{"compound": "InGaZnO₄ (amorphous, low density, 5.24 g/cm³)", "system": "O atom (bonded to 2 In and 1 Zn; 3.63 Å from the defect) at interstitial H (charge +1; as a hydroxyl; nearest metals In at 2.6 Å, Zn at 2.7 Å, Zn at 2.7 Å, Zn at 2.7 Å and Ga at 3.3 Å)", "method": "r2SCAN meta-GGA", "remark": "not checked against measurements; a learned potential made the glass; without the cell's charged background, about 0.2 eV higher per unit of positive charge; with the core hole its sign may differ", "O 1s binding energy shift in the initial-state approximation, relative to the O mean in the pristine film [eV]": 0.07, "O 1s binding energy shift without final-state effects, relative to the same atom in the absence of the defect [eV]": 0.03}